With DFT (LDA), we obtain for Ti₆CSb₂ (space group Fm3̄m) (remark: doubtful: it includes the strain energy of another functional's geometry) an enthalpy of formation of -0.6 eV per atom.
With DFT-PBEsol, we obtain for ordered Cs₁.₅Rb₀.₅TlCl₅ (space group Pmm2) an enthalpy of formation of -1.4 eV per atom.
Calculations on rhombohedral barium bismuthate with DFT-r2SCAN yield an enthalpy of formation of -2.0 eV per atom.
With r²SCAN+D3(BJ), we obtain for Hg₃Mg₆Se₄S₂Te₃ (space group Cm) (remark: doubtful: it includes the strain energy of another functional's geometry) an enthalpy of formation of -1.0 eV per atom.
With r²SCAN+SOC, we obtain for BaAuAgGe₂ (space group I4̄m2) an enthalpy of formation of -0.5 eV per atom.
With MACE-MPA-0 (machine-learned potential), we obtain for ordered Hf₀.₇₅Ti₀.₂₅S₂ (space group R3̄m) an enthalpy of formation of -1.5 eV per atom.
Calculations on Sc₅SiTe₄ (space group I4/m) with DFT-PBEsol yield an enthalpy of formation of -1.1 eV per atom.
Calculations on CaZrP (space group P4/nmm) with DFT (LDA) (remark: doubtful: it includes the strain energy of another functional's geometry) yield an enthalpy of formation of -1.0 eV per atom.